Calculated properties

| Crystal | Symmetry | Case | Method | Remark | Substitution energy E_sub [eV] |
|---|---|---|---|---|---|
| V3Cr4 | R-3 | substitutional Mn on the Cr site (next to 8 Cr), 1/16 substitution | LDA | doubtful: it includes the strain energy of another functional's geometry | -0.2 |
| NiAl3 | Pnma | substitutional Mn on the Ni site, 1/8 substitution | HSE | - | 3.0 |
| Mg2LaNbN4 | Pmn21 | substitutional Ba on the La site, 1/4 substitution | GGA-PBEsol | - | 3.0 |
| PdAl4Si | R-3m | Zn substituting for Al (4-fold site), 1 in 16 | N12 | doubtful | 0.2 |
| L12 NbRu3 | Pm-3m | substitutional Al on the Ru site, 1/24 substitution | r²SCAN | doubtful | -1.1 |
| Nb14MoRh | P4/mmm | substitutional Ta on the Nb site (site 1 of 5), 1/28 substitution | r²SCAN | - | 0.0 |
| LaInAl | P31m | substitutional Ge on the In site, 1/9 substitution | HSE | - | 0.2 |
| GeCu2O4 | C2/c | Au substituting for Cu, 1 in 8 | r2SCAN+rVV10 | doubtful: it includes the strain energy of another functional's geometry | 2.7 |
| Mg3Cd3S2Te4 | P1 | substitutional Sb on the Te site (site 3 of 4), 1/12 substitution | PET-OMAD-S (machine-learned potential) | - | 1.5 |
| antiperovskite Ba3SnO | Pm-3m | N substituting for O, 1 in 8 | GGA-PBEsol | doubtful | 4.0 |
| Sc5Ir6Sn | C2/m | Ti substituting for Sc (site 2 of 3), 1 in 10 | HSE | - | 0.5 |
| Ta3TeI7 | P63mc | substitutional Se on the I site (site 2 of 3), 1/28 substitution | MS0 | doubtful: it includes the strain energy of another functional's geometry | -0.2 |
| SiGe | P4122 | substitutional P on the Si site, 1/32 substitution | GGA-PBEsol | doubtful | 0.2 |
| Nb3Te | Pm-3n | In substituting for Nb, 1 in 24 | GGA-PBEsol | - | 2.3 |
| Ti2Pt2Pd | P4/mbm | substitutional Ir on the Pt site, 1/12 substitution | r²SCAN | - | 0.2 |
| SnGe3Te4 | R3m | Hg substituting for Ge, 1 in 12 | HSE | - | -0.1 |